Crystal; Case; Functional; Remark; Shortest distance from the molecule's O to the surface's Mo [Å]; Shortest distance from the molecule's Mo to an inhibitor's S [Å]; Height of the precursor's Mo above the undisturbed layer's top heavy atom [Å]; Net Bader charge of the adsorbed molecule [e]
bare Mo(110); "MoO2Cl2 adsorbed on a full inhibitor layer of hexanethiol (bound by HexSH → C6H13* + S* + ½ H2; 2.6 per nm²), 1.54 nm² cell"; r2SCAN+rVV10; the inhibitors move aside, over an unknown barrier; 2.07; 2.48; -3.5; -1.26